DFT results

amorphous oxide with a metal composition of In:Ga:Zn = 2:1:3, O atom (neighbours Zn at 1.99 Å (which has 4 O), In at 2.18 Å (5 O), In at 2.20 Å (4 O), In at 2.21 Å (6 O); 3.35 Å from the defect) at an O vacancy holding one H (charge 0; as H on metal; the missing O was bonded to 2 In and 2 Zn; nearest metals Zn at 1.9 Å, In at 2.0 Å, Zn at 2.0 Å, In at 2.5 Å and In at 3.5 Å) by LAK on r2SCAN geometries (remark: not checked against measurements; a learned potential made the glass; it may ionize in a larger cell; this form is never the stable one in HSE06) -> ¹⁷O isotropic hyperfine coupling constant -131 MHz, principal ¹⁷O hyperfine coupling constant of smallest magnitude -120 MHz, ¹⁷O hyperfine coupling A_yy (intermediate-magnitude principal value) -120 MHz, largest-magnitude ¹⁷O A-tensor principal component -154 MHz
amorphous oxide of In and Ga in the atomic ratio 3:1, O atom (neighbours Ga at 1.89 Å (which has 3 O), In at 2.22 Å (5 O), In at 2.27 Å (6 O), In at 2.36 Å (5 O); 2.65 Å from the defect) at an O vacancy (charge +1; the missing O was bonded to 3 In and 1 Ga; nearest metals Ga at 1.8 Å, In at 2.3 Å, In at 2.4 Å, In at 3.2 Å and In at 3.7 Å) by HSE06 on r2SCAN geometries (remark: not checked against measurements; a learned potential made the glass; it may ionize in a larger cell; this form is never the stable one in HSE06) -> ¹⁷O isotropic hyperfine coupling constant -91.0 MHz, principal ¹⁷O hyperfine coupling constant of smallest magnitude -80.0 MHz, ¹⁷O hyperfine coupling A_yy (intermediate-magnitude principal value) -80.0 MHz, largest-magnitude ¹⁷O A-tensor principal component -115 MHz
amorphous oxide of Ga and Zn in the atomic ratio 1:5, O atom (neighbours Ga at 1.81 Å (which has 3 O), Zn at 1.94 Å (4 O), Zn at 2.02 Å (4 O); 2.66 Å from the defect) at an O vacancy (charge +1; the missing O was bonded to 2 Ga and 1 Zn; nearest metals Ga at 1.4 Å, Ga at 1.7 Å, Zn at 2.6 Å, Zn at 3.1 Å and Zn at 3.2 Å) by r2SCAN (remark: not checked against measurements; a learned potential made the glass; the structure isn't a minimum in HSE06; this form is never the stable one in HSE06) -> ¹⁷O isotropic hyperfine coupling constant -38.4 MHz, principal ¹⁷O hyperfine coupling constant of smallest magnitude -18.9 MHz, ¹⁷O hyperfine coupling A_yy (intermediate-magnitude principal value) -19.2 MHz, largest-magnitude ¹⁷O A-tensor principal component -77.0 MHz
amorphous InGaZnO4 of low density (5.24 g/cm³), O atom (neighbours Ga at 1.89 Å (which has 4 O), In at 2.07 Å (5 O), In at 2.26 Å (4 O); 3.91 Å from the defect) at an O vacancy holding one H (charge 0; as H on metal; the missing O was bonded to 2 In and 2 Zn; nearest metals In at 2.1 Å, Zn at 2.4 Å, In at 2.4 Å, Zn at 2.6 Å and Ga at 4.1 Å) by LAK on r2SCAN geometries (remark: not checked against measurements; a learned potential made the glass; this form is never the stable one in HSE06) -> ¹⁷O isotropic hyperfine coupling constant -66.2 MHz, principal ¹⁷O hyperfine coupling constant of smallest magnitude -55.1 MHz, ¹⁷O hyperfine coupling A_yy (intermediate-magnitude principal value) -55.8 MHz, largest-magnitude ¹⁷O A-tensor principal component -87.8 MHz
amorphous In-Ga-Zn oxide (In:Ga:Zn = 1:1:2), O atom (neighbours Ga at 1.82 Å (which has 3 O), Zn at 1.87 Å (4 O), Zn at 1.95 Å (4 O); 3.23 Å from the defect) at an O vacancy holding one H (charge 0; as H on metal; the missing O was bonded to 1 Ga and 3 Zn; nearest metals Zn at 1.8 Å, Ga at 1.8 Å, Zn at 2.9 Å, Zn at 3.4 Å and Zn at 3.4 Å) by LAK on r2SCAN geometries (remark: not checked against measurements; a learned potential made the glass; this form is never the stable one in HSE06) -> ¹⁷O isotropic hyperfine coupling constant -50.5 MHz, principal ¹⁷O hyperfine coupling constant of smallest magnitude -33.1 MHz, ¹⁷O hyperfine coupling A_yy (intermediate-magnitude principal value) -33.9 MHz, largest-magnitude ¹⁷O A-tensor principal component -84.6 MHz
amorphous Ga2O3 (a-Ga2O3), O atom (neighbours Ga at 1.86 Å (which has 4 O), Ga at 1.89 Å (3 O), Ga at 1.90 Å (5 O); 2.91 Å from the defect) at an O vacancy holding one H (charge 0; as H on metal; the missing O was bonded to 3 Ga; nearest metals Ga at 1.7 Å, Ga at 1.8 Å, Ga at 1.9 Å, Ga at 3.3 Å and Ga at 3.3 Å) by LAK on r2SCAN geometries (remark: not checked against measurements; a learned potential made the glass; this form is never the stable one in HSE06) -> ¹⁷O isotropic hyperfine coupling constant -53.1 MHz, principal ¹⁷O hyperfine coupling constant of smallest magnitude -44.1 MHz, ¹⁷O hyperfine coupling A_yy (intermediate-magnitude principal value) -44.3 MHz, largest-magnitude ¹⁷O A-tensor principal component -70.9 MHz
amorphous oxide with a metal composition of In:Ga:Zn = 1:2:1, O atom (neighbours Ga at 1.82 Å (which has 4 O), In at 2.11 Å (5 O), In at 2.14 Å (4 O); 3.98 Å from the defect) at an O vacancy holding one H (charge 0; as H on metal; the missing O was bonded to 1 In, 1 Ga and 1 Zn; nearest metals Ga at 1.8 Å, In at 2.1 Å, Zn at 2.5 Å, Ga at 2.9 Å and Zn at 3.1 Å) by LAK on r2SCAN geometries (remark: not checked against measurements; a learned potential made the glass; it may ionize in a larger cell; this form is never the stable one in HSE06) -> ¹⁷O isotropic hyperfine coupling constant -103 MHz, principal ¹⁷O hyperfine coupling constant of smallest magnitude -95.0 MHz, ¹⁷O hyperfine coupling A_yy (intermediate-magnitude principal value) -96.0 MHz, largest-magnitude ¹⁷O A-tensor principal component -120 MHz
amorphous oxide with a metal composition of In:Ga:Zn = 1:3:2, O atom (neighbours Ga at 1.79 Å (which has 4 O), Ga at 1.83 Å (3 O), Zn at 2.46 Å (5 O); 3.4 Å from the defect) at an O vacancy (charge +1; the missing O was bonded to 2 Ga and 1 Zn; nearest metals Ga at 1.8 Å, Ga at 1.9 Å, Zn at 2.7 Å, Ga at 3.5 Å and Zn at 3.6 Å) by r2SCAN (remark: not checked against measurements; a learned potential made the glass; this form is never the stable one in HSE06) -> ¹⁷O isotropic hyperfine coupling constant -19.7 MHz, principal ¹⁷O hyperfine coupling constant of smallest magnitude -7.2 MHz, ¹⁷O hyperfine coupling A_yy (intermediate-magnitude principal value) -7.6 MHz, largest-magnitude ¹⁷O A-tensor principal component -44.3 MHz